{"formula": "benzaldehyde adsorbed on dried amorphous SiO2, with strained, exposed Si and 1.4 free OH per nm²", "case": "molecular adsorption, coverage 0.69 nm⁻²", "xc": "r²SCAN+rVV10", "remark": "one small patch, and a learned potential made the glass; the surface is metastable, as it has a lower form; at best metastable, as a reacted form is lower in r2SCAN+rVV10", "slab deformation energy [eV]": 1.06, "adsorbate preparation energy [eV]": 0.16, "interaction energy (E_int) of the distorted fragments, adsorbate and surface [eV]": -2.70, "E_ads,nl (nonlocal dispersion part of the adsorption energy) [eV]": -0.40}